Simulation summary

Cu8O3S (space group P-42m) by MACE-MPA-0+D3(BJ) (machine-learned potential) (remark: doubtful: it relaxed to a cell whose proportions differ from the given one's by over 8%) → ΔHf -0.31 eV/atom
Si2GeO6 (space group C2), +1.5% uniaxial strain along [100] by PBE0@PBE → calculated direct gap Eg,dir 7.426 eV
Co3Pd (space group #44), -3.6% (010) biaxial strain by DFT-PBEsol → DOS within ~0.2 eV of EF 0.897 states/eV per atom, average Fermi velocity 3.328 10⁵ m/s, spin polarization near EF -69.13 %, maximum site-projected spin moment 1.708 Bohr magnetons, mean in-plane stress σ∥ (positive = tensile) -21.20 GPa
Ba2OI2 (space group #72) by DFT (LDA) → bulk modulus K 31 GPa